Simulation summary

Calculations on trigonal PtCrPaO6 (P-31c) with r2SCAN meta-GGA yield a mean electron mass of 2.20 m_e.